Simulation summary

Si(OEt)4 adsorbed on α-cristobalite SiO2(101) with 4.9 F per nm², coverage 0.61 per nm², intact by r²SCAN+rVV10 → d$_{min}$(O_ads···Si_surf), nonbonded 3.24 Å
hexagonal La2O3 (space group P-3m1), Ni on La's site, charge 0, spin 3/2, about C3v symmetry, nucleus: Ni with 4 O at 1.86 to 1.94 Å, part of the defect and with the most spin by HSE06 (remark: transition-metal guests' couplings missed their lab check; the orbital term is left out, and may be large) → axial nickel-61 hyperfine coupling constant b (convention A∥ = a + 2b) 21.0 MHz
H-occupied O vacancy in amorphous In-Al oxide with In:Al = 2:1 by r²SCAN (remark: a learned potential made the glass; not checked against measurements) → standard deviation over sites of the reaction energy per H for filling the vacancy from H$_{2}$ gas, charge state 0 empty and +1 filled, Fermi level at the CBM 0.20 eV, standard deviation over sites of the reaction energy per H for filling the vacancy from H$_{2}$ gas, charge state +2 empty and +1 filled, Fermi level at the CBM 0.48 eV
cubic diamond (carbon), germanium–oxygen complex (Ge$_{C}$–O$_{C}$), charge -1, spin 1/2, about C1 symmetry, nucleus: C with 1 O at 1.31 Å and 3 C at 1.50 to 1.53 Å, 3.03 Å from the atom with the most spin by HSE06 → ¹³C hyperfine A-tensor eigenvalue closest to zero 21.8 MHz, ¹³C hyperfine principal value A$_{2}$ (intermediate in magnitude) 22.2 MHz, A(¹³C) principal value (largest in magnitude) 35.9 MHz, core contribution to A$_{iso}$(¹³C) -3.82 MHz
amorphous In-Zn-O with In:Zn = 2:1, 48 In atoms, defect-free, quenched sample 3 by r²SCAN with semicore states (remark: such values missed their lab check, which had only other elements; a learned potential made the glass) → mean absolute ¹¹⁵In NQCC (C_Q) over all In nuclei 221 MHz, magnitude of the ¹¹⁵In quadrupole coupling constant C_Q averaged over the 23 atoms with 5 O nearest neighbors 249 MHz, magnitude of the ¹¹⁵In quadrupole coupling constant C_Q averaged over the 24 atoms with 6 O nearest neighbors 189 MHz
SiGe (F-43m) with V replacing 3.12% of the Ge atoms (7.3×10²⁰ cm⁻³), ordered alloy, periodic array of neutral dopants, at the undoped r2SCAN lattice, no spin-orbit coupling by LAK on r²SCAN geometries (remark: the same calculation in HSE06 missed its lab check) → m$_{opt}$ (pristine host, rigid-band model, equal hole density) 0.334 m_e, ħω_p (unscreened, undoped host in the RBA, equal hole density) 1.74 eV
C$_{6}$H$_{6}$ on Si/Ti-terminated Ti$_{5}$Si$_{3}$(0001) by r²SCAN+rVV10//rev-vdW-DF2 (remark: the same calculation in rev-vdW-DF2 missed its lab check; run without spin, with rev-vdW-DF2's change with spin added; the program warned about an electronic state) → adsorption energy E$_{ads}$ (negative = bound) -2.06 eV, formation energy with CH$_{4}$(g) and H$_{2}$(g) as reference states 5.21 eV
aqueous oxidation of the Si-Si bond of SiF3-SiF3 (a cluster model of silicon) by peracetic acid, 3 further explicit waters, etchant at 1 mol/L, multistep oxidation by r²SCAN-D4/SMD//B3LYP-D4 (remark: this method missed its lab check) → Gibbs energy of the fourth intermediate relative to the separated reactants (with the bond whole, 25 °C) -26.9 kJ/mol, Gibbs energy of the fifth transition state relative to the separated reactants (2 Si-O bonds form, Si-Si breaks and O-O breaks, 25 °C) -42.8 kJ/mol, G(product complex) − G(separated reactants) at 25 °C -587.7 kJ mol⁻¹
zircon-type ZrSiO$_{4}$, silicon-site phosphorus, net spin 1 μB at charge 0 and 0 μB at charge -1, in a metastable form at charge 0 by HSE06 (remark: one charge is never the lowest (negative U); it has rearranged away from the named sites) → total mass-weighted distortion ΔQ (0/-1) 7.24 amu^½ Å, maximum ionic displacement between the 0 and -1 charge states 0.99 Å
uncovered (110) surface of SnO$_{2}$ with the rutile structure, ordered monolayer of the carboxylic acid C13H10O2 (R-COOH → RCOO* + H*, R = biphenyl-4-yl, H* on a surface anion), 2.33 molecules per nm², 1 per cell by rev-vdW-DF2 (remark: this kind of calculation missed its lab check; sensitive to the slab's thickness; such changes were mostly too negative) → ΔΦ (vacuum level shift, no band bending) -1.97 eV
aq. Br$_{2}$ oxidation of Cd(OH)(H$_{2}$O)$_{2}$-SH (Cd-S bond, CdS cluster model), 3 further explicit waters, etchant at 1 mol/L, multistep oxidation by ωB97M-V/C-PCM//B3LYP-D4 (remark: this method missed its lab check; the change with temperature is unreliable; the metal has fewer neighbors than in many solids, so may react far more easily than its film; the metal may hold too few waters; ωB97M-V's barriers on metals are below measured ones) → log₁₀(k$_{TST}$/s⁻¹) per bond (80 °C, [etchant] = 1 M) 7.7
a shorted capacitor of wurtzite Al0.67Sc0.33N (0001) between W(110) electrodes, 10 cation planes thick, ordered alloy with zigzag chains of the rarer cation, bcc W strained to fit the film, abrupt single-domain model by PBEsol on r²SCAN+rVV10 geometries (remark: the same calculation in HSE06 missed its lab check) → φ$_{Bn}$ at the interface where P points from the electrode into the film 0.75 eV, Φ$_{n}$ (P pointing toward the interface) 1.22 eV, hole injection barrier at the electrode from which the polarization points away 2.10 eV, E$_{F}$ − E$_{V}$ at the interface that the polarisation points towards 1.63 eV